When Sb on Si's site next to Sn on Ge's site in zinc-blende SiGe in F-43m (an ordered alloy, charge +1, atom: Sb with 3 Ge at 2.60 Å and 1 Sn at 2.75 Å, part of the defect) is calculated with HSE06 ΔSCF on r²SCAN geometries (remark: such values missed their lab check, which had only other elements; one k-point can split like atoms by about 0.3 eV), the Sb 3d BE shift referenced to the antimony-on-silicon defect with charge +1 is -0.11 eV.
We ran hybrid DFT (HSE06) on a defect pair of a Ga vacancy and In at the Ga position in gallium(III) nitride (GaN) (charge -1, spin 1, about Cs symmetry, nucleus: Ga with 4 N at 1.92 to 1.95 Å, 1.93 Å from the atom with the most spin, mean of 2 alike) (remark: the isotropic part lacks core polarization) and found that its smallest-magnitude principal value of the ⁶⁹Ga hyperfine tensor is -44.8 MHz, its ⁶⁹Ga A-tensor eigenvalue of intermediate magnitude is -49.3 MHz and its largest-magnitude principal value of the ⁶⁹Ga hyperfine tensor is -50.8 MHz.
We ran r²SCAN with semicore states on a Zn atom (bonded to 5 O at 1.94 to 2.44 Å) in amorphous In-Zn oxide (In:Zn = 1:3) (defect-free, quenched sample 7) (remark: such values missed their lab check; a learned potential made the glass) and found that its ⁶⁷Zn quadrupolar coupling constant C_Q is 24.2 MHz.
We ran rev-vdW-DF2 on an ordered monolayer of the phosphonic acid C18H39O3P (R-PO(OH)2 → RPO3H* + ½ H2, R = octadecyl) on unmodified NiAl (110) surface (1-molecule cell, 4.33 molecules/nm²) (remark: this kind of calculation missed its lab check; such tilts were far too large) and found that its chain tilt angle from the surface normal is 39 °.
We ran r²SCAN+rVV10 on antipolar orthorhombic Pbca ZrO₂ with cation fractions of 3.12% magnesium and 6.25% tantalum (unstressed, disorder represented by a single Zr₂₉Ta₂MgO₆₄ quasirandom cell) and found that its crystal volume per cation-sublattice site is 33.36 Å3.
When a F interstitial defect in carbon (C) in Fd3̄m (-1 charge state, 1 × 10²⁰ defects per cm³, excluding phonon scattering by free carriers) is calculated with r²SCAN + T-matrix and Boltzmann transport (remark: this method missed its lab check on dopants that give free carriers; rough, as an atom is too loosely held to be harmonic), the average phonon-defect scattering rate at 4 THz due to force-constant changes only is 1.3 ns⁻¹, the average phonon-defect scattering rate at 6 THz due to force-constant changes only is 60 ns⁻¹, the average phonon-defect scattering rate at 8 THz due to force-constant changes only is 170 ns⁻¹, the average phonon-defect scattering rate at 12 THz due to force-constant changes only is 51 ns⁻¹, the average phonon-defect scattering rate at 16 THz due to force-constant changes only is 92 ns⁻¹ and the average phonon-defect scattering rate at 24 THz due to force-constant changes only is 120 ns⁻¹.
We ran rev-vdW-DF2 on r²SCAN+rVV10 geometries on one HF molecule in SiOₓ glass (x = 1.75, simulated as Si₄₀O₇₀) (remark: not checked against measurements; the glass is a bond-switching model) and found that its ΔE_sol (free gas → lowest-energy site, negative if exothermic, median over 5 cells) is -0.45 eV.
We ran HSE06 on r²SCAN+rVV10 geometries on sphalerite-type GaN with Li and Hf occupying 12.5% and 25% of the cation sublattice, respectively (unstressed, disorder represented by a single Ga₃₀Hf₁₂Li₆N₄₈ quasirandom cell) (remark: not checked against measurements) and found that its highest occupied level relative to that of the wurtzite phase, aligned at the anions is 0.61 eV and its CBM relative to wurtzite CBM (aligned at the anions) is -0.22 eV.
When a defect pair of a Li interstitial defect and Sn at the Hf position in monoclinic hafnium dioxide in P2₁/c (N↑ − N↓ equivalent to 0 μB at q = +1 and 1 μB at q = 0) is calculated with DFT (r2SCAN) (remark: one charge is never the lowest (negative U); such energies were too low in their lab check), the vertical optical transition energy for electron ionization at q = 0 is 2.08 eV.
When the reaction Al(hfac)(CH3)2* → Al(hfac)(CH3)* + CH3* on Rh(100) (hfac: hexafluoroacetylacetonate) is calculated with harmonic transition-state theory on rev-vdW-DF2 (remark: this method missed its lab check on barriers), the log10 k_f(200 °C) in s⁻¹ is 12.6, the log10 k_f(300 °C) in s⁻¹ is 12.7, the log10 k_f(400 °C) in s⁻¹ is 12.8, the base-10 logarithm of the per-site reverse rate constant in s⁻¹ at 300 °C and unit coverages is 5.6 and the log10 of the reaction probability per gas-surface collision at 300 °C is 0.0.
When the recoil ejection of SiF(OH) from the surface of rearranged form of amorphous SiO2 with OH, then modified (added HF: 0.7 per nm²) (kick along the outward normal to the group SiF(OH) as a whole, which has 2 Si-O bonds to the surface and whose Si lies 2.58 Å below the highest atom, 1.45 nm² cell at 0 K, one trajectory after a recoil of 15.68 eV, the departing fragment being the kicked atoms with any ligands that hung on them, less any that have broken away) is calculated with r²SCAN molecular dynamics (remark: a learned potential made the glass), the height gained by the departing fragment at t = 154.25 fs is 3.52 Å and the height gained by the departing fragment at t = 191.75 fs is 4.00 Å.
When the etch step (*N)(*O)2Si(NH2) + H2O(g) → (*O)2Si(NH2)(OH) + *NH (H2O breaking the Si-N back bond) on amorphous Si₂N₂O with 1.7 × 10¹⁴ NH₂/cm², 3.4 × 10¹⁴ OH/cm² and 3.4 × 10¹⁴ NH/cm² (at the Si atom initially bonded to two O (1.63, 1.64 Å) and two N (1.71, 1.72 Å), 1.72 Å bond cleaved, 1.18 nm² surface cell) is calculated with HSE06-D3(BJ)//r²SCAN+rVV10 (remark: not checked against measurements; one patch of a glass that a learned potential made; one site of one small amorphous model; the surface is metastable, as it has a lower form), the pre-reaction adsorption energy (negative = favorable) is -0.87 eV and the reaction energy ΔE at the best site identified (product minus isolated reactants) is -0.08 eV.
When a Zn atom (bonded to 4 O; 3.56 Å from the defect) at an O vacancy holding two H (charge 0; as two H on metals; the missing O was bonded to 4 Zn; nearest metals Zn at 1.9 Å, Zn at 1.9 Å, Zn at 2.3 Å, Zn at 2.4 Å and Zn at 3.1 Å) in amorphous In-Zn oxide (In:Zn = 1:5) is calculated with LAK on r²SCAN geometries (remark: such values missed their lab check; a learned potential made the glass), the ⁶⁷Zn quadrupolar coupling constant C_Q is 23.6 MHz.
We ran DFT (r2SCAN) on a Ga atom (bonded to 4 O; 2.64 Å from the defect) at an O vacancy holding one H (charge -1; as H on metal; the missing O was bonded to 3 Ga; nearest metals Ga at 1.8 Å, Ga at 1.8 Å, Ga at 2.0 Å, Ga at 3.3 Å and Ga at 3.6 Å) in amorphous In-Ga mixed oxide with a molar In-to-Ga ratio of 1:5 (remark: not checked against measurements; a learned potential made the glass; metals trap two of the electrons, and in HSE06 such forms are almost never as stable as charge +1; without the cell's charged background, about 0.2 eV higher per unit of positive charge; with the core hole its sign may differ) and found that its initial-state chemical shift of the Ga 1s binding energy from its mean in the defect-free film is -0.35 eV and its initial-state ΔBE(Ga 1s) vs. the same atom without the defect is 0.12 eV.
When an O atom (of a hydroxyl; neighbours In at 2.24 Å (which has 6 O), In at 2.40 Å (6 O), In at 2.47 Å (6 O); H at 0.977 Å; 0.98 Å from the defect) at interstitial H (charge +1; as a hydroxyl; nearest metals In at 2.4 Å, In at 2.6 Å, In at 2.6 Å, In at 2.8 Å and In at 2.9 Å) in amorphous In-Ga mixed oxide with a molar In-to-Ga ratio of 3:1 is calculated with r²SCAN with a full core hole (remark: such values missed their lab check; a learned potential made the glass), the O K-edge absorption onset shift relative to the same atom without the defect is 1.68 eV and the E_centroid(with defect) − E_centroid(without defect) for the same atom's O K-edge absorption is 0.88 eV.
When a short-circuited TiN(111)/Hf₀.₅Zr₀.₅O₂(001)/TiN(111) capacitor with a polar Pca2_1 film and Ti-terminated electrodes (8 cation planes, ordered alloy model, TiN in the rock-salt structure strained to fit the film, abrupt interfaces with a single polar domain, P counted from cubic fluorite, top-interface first electrode plane with its metal swapped for Al, polarized toward the top interface) is calculated with PBEsol on r²SCAN+rVV10 geometries (remark: not checked against measurements; electrons in the film probably pin an interface's barrier; the film became distorted at an interface; the reference film became distorted at an interface), the ΔSBH_n (top interface, relative to unmodified) is -0.08 eV.
When a defect pair of Cl at the Te position and Ag at the Cd position in cadmium(II) telluride (CdTe) (defect charge 0, point group C3v) is calculated with DFT (r2SCAN), the ⟨d(Cl–Cd)⟩ (defect Cl, 3 neighbors, 64-site cell, 1 k-point) is 2.758 Å and the net integrated spin magnetization is 0 μB.
We ran HSE06 on r²SCAN geometries on a Zn atom (neighbours O at 1.95, 1.98, 2.06, 2.10 and 2.44 Å; nearest metal Zn at 2.98 Å; 3.72 Å from the defect) at interstitial H (charge +1; as a hydroxyl; nearest metals Ga at 2.4 Å, Ga at 2.5 Å, Ga at 2.6 Å, Zn at 2.9 Å and Zn at 3.1 Å) in amorphous Ga-Zn mixed oxide with a molar Ga-to-Zn ratio of 1:1 (remark: such values missed their lab check; a learned potential made the glass; includes a lasting rearrangement of the glass) and found that its ⁶⁷Zn quadrupolar coupling constant C_Q is 18.6 MHz and its electric field gradient asymmetry parameter is 0.61.
We ran harmonic transition-state theory on rev-vdW-DF2 on the reaction MoOI2* → MoOI* + I* on Mo/Si-terminated tetragonal MoSi2(110) (remark: this method missed its lab check on barriers; the saddle has no imaginary mode on a rigid slab) and found that its log10 k_f(200 °C) in s⁻¹ is 7.8, its log10 k_f(300 °C) in s⁻¹ is 8.7, its log10 k_f(400 °C) in s⁻¹ is 9.2 and its base-10 logarithm of the per-site reverse rate constant in s⁻¹ at 300 °C and unit coverages is 11.1.
We ran DFT-PBEsol on the band of the bend of SiH bonded to two Cl and N (mixed with the symmetric Si-N stretch of NH bonded to two Si; skeletal bend at SiH bonded to two Cl and N; the lower in wavenumber of 2 such; one mode per cell) at the reacting site after the step N-H* + SiHCl3 → N-SiHCl2* + HCl on (0001) surface of β-Si₃N₄ bearing 6.0 NH₂ and 6.0 NH per square nanometer (1.5 nm² supercell) (remark: such values missed their lab check in r2SCAN+rVV10; the product may have lower forms) and found that its harmonic vibrational wavenumber ν̃ is 783 cm⁻¹.
When w-ZnO:Co with Co at 16.7% of cation sites (unstressed, one Zn₄₀Co₈O₄₈ SQS, +P to −P along the lowest unconstrained path located, 48 f.u. switched) is calculated with r²SCAN+rVV10, the V‡ per cation site is 23.89 Å3 and the c/a ratio at the transition state is 1.603.
We ran optB86b-vdW on r²SCAN geometries on Pt impurity in tungsten monocarbide (WC) in P6̄m2 (rich limits from the elemental reference phases or the onset of spontaneous vacancy formation, neglecting secondary compound phases) (remark: not checked against measurements) and found that its Q_int (equilibrium, W-rich, from the most stable site) is 10.09 eV and its Q_int (equilibrium, C-rich, from the most stable site) is 10.58 eV.
When the band of the Si-H stretch of SiH bonded to three Si (2 modes per cell) beside the reacting site before the step Si2H6(g) → SiH3* + SiH3* (at two bonded surface atoms (bare Ge and bare Ge)) on Si(110) covered with hydrogen except at the reacting site (1.3 nm² supercell) is calculated with DFT-PBEsol (remark: not checked against measurements), the absolute IR intensity A per cell (E-field perpendicular to the surface) is 16 km/mol.
When Rh at the Hf position in hafnium zirconate (HfZrO₄) in Pc (polar orthorhombic phase, Hf and Zr in alternate (001) planes, charge 0, spin 1/2, about C1 symmetry, nucleus: Rh with 6 O at 1.94 to 2.09 Å, part of the defect and with the most spin) is calculated with hybrid DFT (HSE06) (remark: transition-metal guests' couplings missed their lab check; the orbital term is left out, and may be large), the ¹⁰³Rh isotropic hyperfine parameter a is 42.4 MHz and the anisotropic ¹⁰³Rh hyperfine constant b (A∥ = a + 2b) is 23.6 MHz.
When cleavage of AlH₃F* into AlH₃* + F* on a D0₂₃ ZrAl₃(110) slab terminated by Al is calculated with rev-vdW-DF2, the stretched Al-F bond length in the TS geometry (bond breaking) is 2.51 Å, the modulus of the imaginary harmonic frequency of the transition structure on a rigid slab is 93 cm⁻¹, the net Bader charge on the adsorbate in the activated complex is -1.81 e and the ZPE correction to E_a,fwd is -0.01 eV.
We ran HSE06 ΔSCF on r²SCAN+rVV10 geometries on a C atom (bonded to H and 2 C, and to C of the surface) of intact adsorbed aniline on bare 4H-polytype SiC(112̄0) (θ = 0.93 nm⁻²) and found that its C 1s BE (vs. E_vac of the adsorbate-free surface, one-point calibration to experiment) is 290.80 eV and its C 1s BE shift from the substrate signal is 2.91 eV.
When the reactant complex of the gas-phase abstraction Rh(acac)3 + CH3 → Rh(CH3C(O)CHC(CH2)O)(acac)2 + CH4 (doublet; acac: acetylacetonate) is calculated with ωB97X-D3(BJ), the ΔS(298 K, 1 bar) relative to separated reactants is -93.3 J/(mol K), the Hirshfeld charge of the first reactant fragment is 0.02 e and the net spin population on the first reactant fragment is 0.03.
When a knocked-on antimony atom in aluminium antimonide (AlSb) in F4̄3m (144-atom simulation box at 0 K, 4 bonded Al neighbours, knock-on along [0.17 -1 0.01] at 48° to the direction towards one of them, Al atom 4.8 Å forward along the recoil axis and 1.8 Å off it) is calculated with r²SCAN molecular dynamics (remark: not checked against measurements), the stored energy of the relaxed damage for a recoil energy of 14.3 eV is 7.14 eV.
We ran RPBE//rev-vdW-DF2 on the reaction Ni(dmap)2* → Ni(CH3N(CH3)CH2C(CH3)O)(dmap)* + H* on Ni/Si-terminated NiSi(111) precovered with 2.6 N(CH3)2 per nm² (1.54 nm² cell, dmap: 1-dimethylamino-2-propoxide) (remark: the layer rearranges into a higher form than its reference, and a lower one may exist; a lower path, on which other bonds change too, may exist; the clean surface was searched harder than the layer) and found that its ΔE_TS relative to the clean surface (gas-phase reference for both) is 3.62 eV.
We ran DD-PBE0 on interstitial H in amorphous In-Ga-Zn oxide (In:Ga:Zn = 2:2:1) (remark: a learned potential made the glass; the activation energy is too high, to judge by measurements) and found that its std. dev. over samples of the long-range hopping barrier from the deepest site, charge +1 is 0.16 eV.
When the reaction Sb(CH3)3(g) → Sb(CH3)2* + CH3* (dissociative adsorption; Sb(CH3)2 goes to the Sb atom and CH3 to the Ga atom) at two bonded surface atoms (bare Ga and bare Sb) on bare GaSb(110) surface (surface cell area 1.58 nm²) is calculated with transition-state theory on r²SCAN+rVV10 (remark: this method missed its lab check on barriers; a higher saddle may lie on the way), the log10 of the rate in s⁻¹ per unoccupied site for gas-phase reactant at 1 Torr crossing the barrier at 400 °C is -5.5, the log10 of the rate in s⁻¹ per unoccupied site for gas-phase reactant at 1 Torr crossing the barrier at 550 °C is -4.2, the log10 of the rate in s⁻¹ per unoccupied site for gas-phase reactant at 1 Torr crossing the barrier at 700 °C is -3.3, the log₁₀ of the first-order rate constant for reaction from the adsorbed state, in s⁻¹, at 400 °C is -0.6, the log₁₀ of the first-order rate constant for reaction from the adsorbed state, in s⁻¹, at 550 °C is 1.9 and the log₁₀ of the first-order rate constant for reaction from the adsorbed state, in s⁻¹, at 700 °C is 3.7.
We ran harmonic transition-state theory on RPBE//rev-vdW-DF2 on the reaction Al(N(CH3)2)3* → Al(N(CH3)2)2* + N(CH3)2* on Al-terminated RuAl(100) precovered with 14.9 Al per nm² (1.61 nm² surface supercell) (remark: the surface itself rearranges; the layer is metastable; may be too fast, as any rise to the separated fragments isn't counted) and found that its log10 k_f(200 °C) in s⁻¹ is 4.8, its log10 k_f(300 °C) in s⁻¹ is 6.3 and its log10 k_f(400 °C) in s⁻¹ is 7.4.